First-principles data

crystal & symmetry & case & theory & acceptor transition level of the defect above the valence band maximum (HSE06) [eV] & HSE06 energy separation between the deepest defect level and the nearest band edge [eV] \\
\hline
Ac1 Cu1 Se2 & P21/c & interstitial H atom & the study of a defect in HSE06 (on r²SCAN's structures) & 0.75 & 0.75 \\